Computed values

* VNbN2 (P3m1, No. 156): LDA E_form -1.33 eV per atom
* SnSi3O8 (Immm, No. 71): SevenNet-l3i5 (machine-learned potential) E_form -2.25 eV per atom
* NaNiS2 (C2/c): LAK (remark: doubtful: it includes the strain energy of another functional's geometry) E_form -0.59 eV per atom
* PbSi4C3Ge2 (P3m1, No. 156): LDA (remark: doubtful: it includes the strain energy of another functional's geometry) E_form 0.13 eV per atom